With r2SCAN, we obtain for manganese disilicide (MnSi₂) [P6₄22] a lowest optical phonon at the zone centre (negative if imaginary) of 86.21 cm⁻¹.